HgCd4Ga2Se8 (space group P2) / a fit to the RPA's screening (on r2SCAN's bands) / range-separation parameter μ 1.18 Å⁻¹
monoclinic HfF4 / a fit to the RPA's screening (on r2SCAN's bands) / range-separation parameter μ 1.45 Å⁻¹
ZnSb4(NH3)6S7 (space group P-1) / a fit to the RPA's screening (on r2SCAN's bands) / range-separation parameter μ 1.18 Å⁻¹
orthorhombic BiSbSe3 (space group Pnma) / a fit to the RPA's screening (on r2SCAN's bands) / range-separation parameter μ 1.18 Å⁻¹
CaCd4O5 (space group P-6m2) / a fit to the RPA's screening (on r2SCAN's bands) / range-separation parameter μ 1.32 Å⁻¹
LaAsS (space group Pnma) / a fit to the RPA's screening (on r2SCAN's bands) / range-separation parameter μ 1.28 Å⁻¹
Al2(CN2)3 (space group R-3c) / a fit to the RPA's screening (on r2SCAN's bands) / range-separation parameter μ 1.39 Å⁻¹
SnSbSe2Cl (space group Pnma) / a fit to the RPA's screening (on r2SCAN's bands) / range-separation parameter μ 1.16 Å⁻¹
CaGe(BO3)2 (space group R-3) / a fit to the RPA's screening (on r2SCAN's bands) / range-separation parameter μ 1.49 Å⁻¹
Mg3TeO6 (space group R3) / a fit to the RPA's screening (on r2SCAN's bands) / range-separation parameter μ 1.45 Å⁻¹
Ag3InF6 (space group P21/c) / a fit to the RPA's screening (on r2SCAN's bands) / range-separation parameter μ 1.40 Å⁻¹
ScBO3 (space group C2/c) / a fit to the RPA's screening (on r2SCAN's bands) / range-separation parameter μ 1.47 Å⁻¹
ordered Mg0.5Cd0.25Zn0.25S (space group I-42m) / a fit to the RPA's screening (on r2SCAN's bands) / range-separation parameter μ 1.22 Å⁻¹
Sr3Sc4O9 (space group R3) / a fit to the RPA's screening (on r2SCAN's bands) / range-separation parameter μ 1.41 Å⁻¹
Zn2AlO2N (space group Cmc21) / a fit to the RPA's screening (on r2SCAN's bands) / range-separation parameter μ 1.41 Å⁻¹
ordered Cd0.5Zn0.5Te0.25Se0.75 (space group C2) / a fit to the RPA's screening (on r2SCAN's bands) / range-separation parameter μ 1.17 Å⁻¹
CdSiN2 (space group Pna21) / a fit to the RPA's screening (on r2SCAN's bands) / range-separation parameter μ 1.43 Å⁻¹
Al6Ge5 (space group R-3c) / a fit to the RPA's screening (on r2SCAN's bands) / range-separation parameter μ 1.20 Å⁻¹
ordered Mg0.4Cd0.6Se (space group I-4m2) / a fit to the RPA's screening (on r2SCAN's bands) / range-separation parameter μ 1.15 Å⁻¹
Zn2GeSe4 (space group I-42m) / a fit to the RPA's screening (on r2SCAN's bands) / range-separation parameter μ 1.20 Å⁻¹
AgInTeSe (space group I212121) / a fit to the RPA's screening (on r2SCAN's bands) / range-separation parameter μ 1.15 Å⁻¹
Ca3Al3N5 (space group P-1) / a fit to the RPA's screening (on r2SCAN's bands) / range-separation parameter μ 1.35 Å⁻¹
BaZrTeO6 (space group P-31c) / a fit to the RPA's screening (on r2SCAN's bands) / range-separation parameter μ 1.35 Å⁻¹
InSbTe3 (space group R3m) / a fit to the RPA's screening (on r2SCAN's bands) / range-separation parameter μ 1.16 Å⁻¹